Simulation summary

HSE06 hybrid DFT predicts that La on Hf's site next to Mg on Hf's site in HfO2 [Pca21] (remark: the host may rearrange around La_Hf–Mg_Hf(+1)) has a μ_spin(q = +1) of 2 μ_B.